compound; space group; case; theory; mean atomic volume [Å3/atom]
NiAuIn2; P2/m; +0.75% biaxial strain in the (100) plane; DFT-PBE; 20.6